Co2Pd2Fe (I4mm, No. 107) by PBEsol+DMFT -> largest screened d-shell local moment in the paramagnetic phase 2.516 μB, max. d-shell μ_inst 2.771 μB
VMoS2Se2 (R3m), -1.6% biaxial strain in the (0001) plane by PBEsol+DMFT -> largest screened d-shell local moment in the paramagnetic phase 0.485 μB, max. d-shell μ_inst 1.835 μB, quasiparticle mass renormalisation 1.457
YCo2Sb2 (I4/mmm, No. 139) by PBEsol+DMFT -> largest screened d-shell local moment in the paramagnetic phase 0.447 μB, max. d-shell μ_inst 1.376 μB, quasiparticle mass renormalisation 1.840
Au5Co (Cmmm, No. 65), same cell size and shape as Ir5Co by PBEsol+DMFT -> largest screened d-shell local moment in the paramagnetic phase 1.225 μB, max. d-shell μ_inst 1.655 μB, quasiparticle mass renormalisation 3.345
Sc2Ru3Co (R-3m, No. 166), uniaxially strained by +1% along [0001] by PBEsol+DMFT -> largest screened d-shell local moment in the paramagnetic phase 0.349 μB, max. d-shell μ_inst 1.528 μB, quasiparticle mass renormalisation 1.326
FeRh4AgGa2 (P4/mmm, No. 123) by PBEsol+DMFT -> largest screened d-shell local moment in the paramagnetic phase 2.975 μB, max. d-shell μ_inst 3.113 μB
VPd3 (Pm-3m, No. 221), (001)-plane biaxial strain: -1% by PBEsol+DMFT -> largest screened d-shell local moment in the paramagnetic phase 1.710 μB, max. d-shell μ_inst 2.424 μB, quasiparticle mass renormalisation 2.597
Be4FeSi (F-43m, No. 216) by PBEsol+DMFT -> largest screened d-shell local moment in the paramagnetic phase 0.000 μB, max. d-shell μ_inst 1.560 μB
HfTa3Nb4 (Cmmm, No. 65) by PBEsol+DMFT -> largest screened d-shell local moment in the paramagnetic phase 0.167 μB, max. d-shell μ_inst 1.750 μB, quasiparticle mass renormalisation 1.073
MnGeO2 (Cmc21), +1% biaxial strain in the (010) plane by PBEsol+DMFT -> largest screened d-shell local moment in the paramagnetic phase 4.778 μB, max. d-shell μ_inst 4.801 μB
LiSmPd2P2 (P-3m1, No. 164) by PBEsol+DMFT -> largest screened d-shell local moment in the paramagnetic phase 0.021 μB, max. d-shell μ_inst 0.762 μB, quasiparticle mass renormalisation 1.018
MnTe2 (Cmce, No. 64) by PBEsol+DMFT -> largest screened d-shell local moment in the paramagnetic phase 3.035 μB, max. d-shell μ_inst 3.280 μB
TiTaCo3Ni (R3m, No. 160) by PBEsol+DMFT -> largest screened d-shell local moment in the paramagnetic phase 0.311 μB, max. d-shell μ_inst 1.628 μB, quasiparticle mass renormalisation 1.432
Mn2NiGa3 (P4/mmm, No. 123) by PBEsol+DMFT -> largest screened d-shell local moment in the paramagnetic phase 2.426 μB, max. d-shell μ_inst 2.887 μB
Hf3Ti3Ge2Si (P-62m, No. 189) by PBEsol+DMFT -> largest screened d-shell local moment in the paramagnetic phase 0.122 μB, max. d-shell μ_inst 1.630 μB, quasiparticle mass renormalisation 1.114
MnSe2 (R-3m, No. 166), same cell size and shape as MnS2 by PBEsol+DMFT -> largest screened d-shell local moment in the paramagnetic phase 2.570 μB, max. d-shell μ_inst 2.944 μB